{"formula": "La5Se5S2", "sg": "C2/m", "xc": "r2SCAN+rVV10", "permittivity at 633 nm (ε1)": 6.6, "permittivity at 633 nm (ε2)": 0.71}
{"formula": "Sr3PoSe2", "sg": "P-3m1", "xc": "r2SCAN+rVV10", "distance to the next valence band [eV]": 0.00}
{"formula": "Pd8AuGa2", "sg": "Immm", "xc": "r2SCAN", "states at the Fermi level [per eV per atom]": 0.40}
{"formula": "Cs2KBi2Br9", "sg": "P-3m1", "xc": "r2SCAN+rVV10", "electrons per atom (filled shells, Cs 5p)": 6.0, "band centre from the valence band top (filled shells, Cs 5p) [eV]": -7.11, "electrons per atom (filled shells, K 3p)": 6.0, "band centre from the valence band top (filled shells, K 3p) [eV]": -13.23, "electrons per atom (filled shells, Bi 6s)": 2.0, "band centre from the valence band top (filled shells, Bi 6s) [eV]": -9.48}
{"formula": "C2H8NCl", "sg": "P21/m", "xc": "r2SCAN+rVV10 shifted to the HSE06 gap", "refractive index at long wavelengths": 1.61, "electronic permittivity": 2.58, "refractive index at 589 nm": 1.62, "birefringence at long wavelengths": 0.045, "birefringence at 589 nm": 0.048, "Abbe number": 59}
{"formula": "MgIn12Bi6", "sg": "R-3m", "xc": "r2SCAN+rVV10", "colour CIELAB (L*)": 90, "colour CIELAB (a*)": 0.00, "colour CIELAB (b*)": 2, "colour CIELAB (C*)": 2}
{"formula": "La3MgBi5", "sg": "P63/mcm", "xc": "r2SCAN+rVV10", "interband ε2 (0.5 eV)": 53, "interband ε2 (0.75 eV)": 38, "interband ε2 (1 eV)": 18, "interband ε2 (1.25 eV)": 16, "interband ε2 (1.5 eV)": 17, "interband ε2 (2 eV)": 20}
{"formula": "FeRh6Ga", "sg": "C2/m", "xc": "r2SCAN", "mean Bader basin volume (Fe) [Å³]": 9.9, "mean Bader basin volume (Rh) [Å³]": 14.7, "mean Bader basin volume (Ga) [Å³]": 10.9}
{"formula": "LiCdPaS4", "sg": "Imma", "xc": "r2SCAN", "formation energy [eV/atom]": -1.4}
{"formula": "Cs2KAu3As2", "sg": "R-3m", "xc": "HSE06", "computed band gap [eV]": 1.8}
{"formula": "Cs2LiNbS4", "sg": "P-1", "xc": "r2SCAN + SOC", "valence spin splitting [meV]": 0.00, "valence spin splitting coefficient α [eV Å]": 0.00, "conduction spin splitting [meV]": 0.00, "conduction spin splitting coefficient α [eV Å]": 0.00}
{"formula": "Rb3LaV2O8", "sg": "P21/m", "xc": "r2SCAN", "nearest neighbours (V–O) [Å]": 1.68, "nearest neighbours (La–O) [Å]": 2.40, "nearest neighbours (Rb–O) [Å]": 2.73}
{"formula": "Mg2Ni2In", "sg": "C2/c", "xc": "r2SCAN", "mean Bader charge (Mg) [e]": 1.55, "mean Bader charge (Ni) [e]": -1.28, "mean Bader charge (In) [e]": -0.54}
{"formula": "CdC10N2H8I2", "sg": "Cmmm", "xc": "r2SCAN+rVV10 shifted to the HSE06 gap", "refractive index at long wavelengths": 1.91, "electronic permittivity": 3.65, "refractive index at 589 nm": 1.99, "birefringence at long wavelengths": 0.266, "birefringence at 589 nm": 0.317, "onset of direct absorption at 1 per μm [eV]": 3.07}
{"formula": "Na3TlIn2Br6", "sg": "C2/m", "xc": "HSE06", "computed band gap [eV]": 3.0}
{"formula": "CaO2", "sg": "I4/mmm", "xc": "r2SCAN", "electrons per atom (filled shells, O 2p)": 4.7, "band centre from the valence band top (filled shells, O 2p) [eV]": -3.29}